Calculated properties

α-cristobalite SiO2(101) with a single-silanol density of 4.9 nm⁻², band of the O-H stretch of OH bonded to Hf and Ta (one mode per cell) at the reacting site after the step Ta-O-H* + HfCl4 → Ta-O-HfCl3* + HCl (earlier: TaCl5 binds at O-H and loses Cl as HCl, then H2O replaces the grafted group's Cl with OH, releasing HCl (four times)), 1.6 nm² cell | r2SCAN+rVV10 (remark: not checked against measurements; the product may have lower forms) | I_IR per cell (E ⊥ surface) 11 km/mol
β-Si3N4(0001) surface terminated with 6.0 NH2 and 6.0 NH per nm², band of the bend of NH bonded to two Si (one mode per cell) at the reacting site after the step N-H* + SiPh(OMe)3 → N-SiPh(OMe)2* + MeOH, 1.5 nm² cell | rev-vdW-DF2 (remark: not checked against measurements; the product may have lower forms) | I_IR per cell (E ⊥ surface) 88 km/mol
bare (110)-oriented Mo, band of the bend of CH bonded to two C and two Mo (mixed with the C-C stretch of CH bonded to two C and two Mo; the highest in wavenumber of 5 such; one mode per cell) at the reacting site after the step C5H5* → C5H4* + H* (earlier: Cp is adsorbed alone), 1.1 nm² cell | rev-vdW-DF2 (remark: not checked against measurements; the product may have lower forms) | I_IR per cell (E ⊥ surface) 0.0 km/mol
H:Si0.5Ge0.5(100)-2×1 with both atoms of every dimer singly H-terminated, band of the bend of SiH bonded to three Ge (2 modes per cell) at the reacting site before the step Si-H* + Hf(NEtMe)4 → Si-Hf(NEtMe)3* + HNEtMe, 1.2 nm² cell | GGA-PBEsol (remark: not checked against measurements; one random arrangement of the alloy; rough, from few k-points) | IR intensity per cell summed over both in-plane directions 880 km/mol
bare GaN(10-10) surface with no adsorbates, band of the Ga-N stretch of N bonded to three Ga and Hf (mixed with the symmetric Hf-N stretch of N bonded to three Ga and Hf; the higher in wavenumber of 2 such; one mode per cell) at the reacting site after the step HfCl4 → HfCl3* + Cl*, 1.0 nm² cell | GGA-PBEsol (remark: not checked against measurements; the product may have lower forms; rough, from few k-points) | IR intensity per cell summed over both in-plane directions 29 km/mol
hydroxylated m-HfO2(-111) surface (OH coverage: 2.3 nm⁻² terminal, 2.3 nm⁻² bridging), band of the Hf-O stretch of OH bonded to two Hf (one mode per cell) at the reacting site after the step O-H* + MoOCl4 → O-MoOCl3* + HCl, 1.3 nm² cell | r2SCAN+rVV10 (remark: not checked against measurements; other bonds also changed, which the equation doesn't show; the product may have lower forms; less sure, as it couples to atoms that were held) | I_IR per cell (E ⊥ surface) 19 km/mol
hydroxylated (1-102) surface of α-Al2O3 at OH coverages of 4.1 nm⁻² (terminal) and 4.1 nm⁻² (bridging), band of the bend of OH bonded to three Al (the highest in wavenumber of 4 such; 3 modes per cell) at the reacting site after the step O-H* + HfCl4 → O-HfCl3* + HCl, 1.2 nm² cell | GGA-PBEsol (remark: not checked against measurements; the product may have lower forms; rough, from few k-points) | IR intensity per cell summed over both in-plane directions 1400 km/mol
bare (111)-oriented Ir, band of the bend of CH bonded to two C and Ir (mixed with the skeletal bend at CH bonded to two C and Ir; the 6th highest in wavenumber of 6 such; one mode per cell) at the reacting site after the step Pt(MeCp)Me3 → Pt(MeCp)Me2* + Me*, 1.0 nm² cell | GGA-PBEsol (remark: not checked against measurements; other bonds also changed, which the equation doesn't show; the product may have lower forms) | I_IR per cell (E ⊥ surface) 0.6 km/mol
AlN(10-10), with one NH2 on each top Al and one H on each top N, band of the bend of NH bonded to three Al (the 3rd highest in wavenumber of 3 such; 2 modes per cell) at the reacting site after the step N-H* + N-Hf(NH2)3* → (N)2Hf(NH2)2* + NH3 (earlier: HfCl4 binds at N-H and loses Cl as HCl, then NH3 replaces the grafted group's Cl with NH2, releasing HCl (three times)), 0.9 nm² cell | r2SCAN+rVV10 (remark: not checked against measurements; the product may have lower forms) | I_IR per cell (E ⊥ surface) 36 km/mol
Ge(100)-(2×1), with one H on each dimer atom, band of the N-C stretch of CH3 bonded to N (mixed with the C-C stretch of CH3 bonded to C; rock of CH3 bonded to C; one mode per cell) at the reacting site after the step Ge-H* + Hf(NEtMe)4 → Ge-NEtMe* + HfH(NEtMe)3, 1.3 nm² cell | GGA-PBEsol (remark: not checked against measurements; the product may have lower forms; rough, from few k-points) | IR intensity per cell summed over both in-plane directions 75 km/mol
bare InAs(110) surface with no adsorbates, band of the symmetric N-C stretch of CH3 bonded to N (one mode per cell) at the reacting site after the step SiMe3(NMe2) → SiMe3* + NMe2*, 1.6 nm² cell | r2SCAN+rVV10 (remark: not checked against measurements; the product may have lower forms) | I_IR per cell (E ⊥ surface) 15 km/mol
Si(100)-(2×1) with 0.5 ML OH and 0.5 ML H (one of each on every dimer, OH all on one side of the row), band of the N-C stretch of CH2 bonded to C and N (mixed with the C-C stretch of CH3 bonded to C; the lower in wavenumber of 2 such; one mode per cell) at the reacting site after the step O-H* + Hf(NEtMe)4 → O-Hf(NEtMe)3* + HNEtMe, 1.2 nm² cell | rev-vdW-DF2 (remark: not checked against measurements; the product may have lower forms) | I_IR per cell (E ⊥ surface) 2.3 km/mol